When the reaction 1/2 H2(g) → H(surface) on Si(111)-H surface with 3.5 nm⁻² of additional adsorbed H on top of one H per top Si atom (1.15 nm² cell) is calculated with HSE06//r²SCAN+rVV10 (remark: r2SCAN+rVV10 missed its lab check on metals; a rebuilt layer, which a real surface needn't reach), the mean reaction energy between zero coverage and this coverage is 0.27 eV and the average ΔE of reaction over the coverage range from 1.7 per nm² to the present coverage is 0.24 eV.
When the reaction SiH3I* → SiH2I* + H* on Co/Si-terminated CoSi(100) is calculated with RPBE//rev-vdW-DF2 (remark: it probably has a faster way to split), the energy barrier for the surface reaction from the adsorbed initial state is 0.32 eV and the apparent activation barrier, referenced to the gas-phase reactant is -0.80 eV.
When interstitial F in NbAl3 [I4/mmm] (most stable site, F next to 2 Al and 1 Nb) is calculated with DFT-r2SCAN, the net Bader charge of fluorine is -1.04 e and the F Bader volume is 9.5 Å³.
We ran HSE06 on r²SCAN geometries on an O atom (bonded to 2 In and 1 Ga at 1.79 to 2.21 Å) in amorphous In-Ga-Zn oxide (In:Ga:Zn = 2:2:1) (defect-free, quenched sample 5) (remark: such values missed their lab check; a learned potential made the glass) and found that its ¹⁷O C_Q is 4.19 MHz.
We ran DD-RSH-CAM on the point defect Cu_i in magnesium aluminate spinel (remark: a lower state may be missing; a further charge may be stable; this method missed its lab check) and found that its maximum stable charge state is 3 e and its lowest thermodynamically stable charge state is -1 e.
We ran r²SCAN-D4//PBE0-D3(BJ) on the gas-phase reaction Rh(C5Me5)(chd) + NH3 → Rh(NH2)(chd) + C5Me5H (chd: 1,3-cyclohexadiene) (remark: not checked against measurements; the saddle lies below the separated products; the barrier from the reactants' complex may be much higher) and found that its ΔH‡ (298 K), one step, relative to separated reactants is 157.7 kJ/mol.
We ran DFT-r2SCAN on one Cl atom replacing one O atom in a-InGaZnO4 at a reduced density of 5.24 g/cm³ (at an O site originally bonded to Ga at 1.81 Å, Ga at 1.86 Å, Zn at 2.00 Å, Fermi level at the conduction band minimum, against ½Cl2 and ½O2) (remark: a learned potential made the glass; not checked against measurements; one site in one model; the ion has left its site, so it's more like an interstitial near a neutral vacancy) and found that its E^f (q = -1) is 2.66 eV.
When an O atom (in Cl3HMoO; bonded to H and Mo; accepting an H bond from O) of the adsorbed product of the step O-MoCl4* + H2O → O-MoCl3(OH)* + HCl (earlier: MoCl5 binds at O-H and loses Cl as HCl) on hydroxylated α-Al2O3(0001), with 15.3 bridging OH per nm² (coverage 0.73 per nm²) is calculated with r²SCAN on r²SCAN+rVV10 geometries (remark: the product may have lower forms), the ground-state QTAIM charge of O is -1.13 e, the QTAIM charge of O in the presence of the core hole, including the hole's charge is -0.78 e and the adsorbate Bader electron gain in the core-hole state (overstates charge transfer) is 0.20.
We ran scalar-relativistic MP2 on a neutral Ba atom interacting with a neutral Lu atom in vacuum (lowest electronic state found, head-on collision, by centre-of-mass energy) (remark: not checked against measurements; less sure, as one determinant describes the pair poorly) and found that its r_min at 1 eV is 2.658 Å and its r_min at 10 eV is 1.894 Å.
When the H_i–F_O complex in beta-gallium oxide (in its lowest form at each charge) is calculated with DFT-HSE06 (remark: not checked against measurements), the defect relaxation volume for q = 0 is 7.1 Å³, the dE_f/dε for biaxial strain in the (001) plane, tension positive, q = 0 is -37 meV/% and the strain derivative of the defect formation energy under uniaxial tension along [100], charge state 0 is -28 meV/%.
When the gas-phase dissociation SiF2Br2⁺ → SiFBr2⁺ + F is calculated with ωB97M-V//ωB97X-D3(BJ) (remark: not checked against measurements), the dissociation energy at 0 K is 3.55 eV.
When an isolated slab with 5 metal-atom layers built from bulk P42/nmc HfO2 in the (101) orientation (indexed on a 3.6 × 3.6 × 5.2 Å cell, with 1 × (3 O replaced by 2 N) on each face per 45 Å² cell) is calculated with one-shot HSE06 on r²SCAN+rVV10 orbitals and geometries (remark: not checked against measurements; it may have no barrier to the lower form; only metastable; the k-mesh can miss a band edge), the ionization energy averaged over both surfaces is 6.41 eV, the average electron affinity (EA) of the top and bottom surfaces is 1.69 eV and the calculated bandgap energy (counting any surface states) is 4.72 eV.
When Hf in place of one Al atom 4.0 Å below the Al-terminated Al3Ti(110) surface is calculated with r²SCAN+rVV10 on rescaled rev-vdW-DF2 geometries (remark: the same calculation in rev-vdW-DF2 missed its lab check on pure metals), the energy to replace one aluminum atom with hafnium using the elemental solids as reservoirs is 0.56 eV.
When the gas-phase dissociative ionization e⁻ + Mg(NH2)(NEt2) → Mg(NEt2) + NH2⁺ + 2 e⁻ is calculated with ωB97M-V//ωB97X-D3(BJ) (remark: not checked against measurements), the 0 K thermochemical threshold energy is 14.84 eV.
When the V_O–V_O complex in zirconium silicate (ZrSiO4) [#141] (charge 0, atom: Zr with 6 O at 2.12 to 2.32 Å, 2.2 Å from the defect) is calculated with HSE06 ΔSCF on r²SCAN geometries (remark: such values missed their lab check, which had only other elements), the Zr 3d binding energy shift with respect to the pristine bulk is -1.70 eV.
We ran scalar-relativistic r²SCAN on an isolated pair of neutral Al and Ga atoms (lowest electronic state found, the interaction energy over the bare nuclei's repulsion) (remark: not checked against measurements) and found that its Coulomb screening factor for atoms 0.2 Å apart is 0.265, its Coulomb screening factor for atoms 0.25 Å apart is 0.209, its Coulomb screening factor for atoms 0.3 Å apart is 0.164, its Coulomb screening factor for atoms 0.35 Å apart is 0.130, its Coulomb screening factor for atoms 0.4 Å apart is 0.103 and its Coulomb screening factor for atoms 0.45 Å apart is 0.0833.